Q: What does r2SCAN give for the (001) surface of MnAl12 [Im-3] (3.7 Å film)?
A: The magnetization M is 0.25 μB/atom.

Q: What does PBEsol give for a (110) film of NiAl (about 8 Å thick, with Fe for the outermost Al)?
A: The magnetization M is 0.90 μB/atom.